Simulation summary

Compound; Space group; System; Functional; Remark; Result
AgF5Pt; C2/c, #15; (13-1) slab, half a layer of F termination above F, half a layer of F and F, from the bulk band edges; HSE06; -; conduction band minimum below the vacuum level 6.93 eV
Ga3Hf2; Fdd2, #43; Cu at infinite dilution; r2SCAN; it replaces Ga; "enthalpy of solution at saturation 0.34 eV; ΔV -2.5 Å³ per solute atom"
MgCd2Se2S; Cmc21; In on Cd's site; r2SCAN+rVV10 with HSE06 band edges; further charges may be stable; "number of unpaired electrons in the +1 charge state 0.00; number of unpaired electrons in the 0 charge state 1"
cubic AsB; -; Si(B)-Si(As) complex; HSE06; -; "binding energy Eb (energy released on pairing) for Fermi level at the valence band maximum 0.72 eV; binding energy Eb (energy released on pairing) for Fermi level in the middle of the gap 0.72 eV; binding energy Eb (energy released on pairing) for Fermi level at the conduction band minimum 0.72 eV; binding energy Eb (energy released on pairing) for neutral pair from neutral constituents 2.55 eV"